DFT results

formula & theory & remark & result \\
\hline
Si–Si dimer with its dangling bonds capped by –Br (left) and –OH (right) & VASP (PBE, initial state) & - & ΔEB(O 1s) -0.18 eV; Si 2p core-level shift of the left atom 0.53 eV \\
GaP, doped with 10^17.1 cm⁻³ Be, grown at 750 °C with anion share 0.4 & HSE (33% exact exchange) defect energies in mass action & an upper limit & log10 of the compensating charge concentration in cm⁻³ 12 \\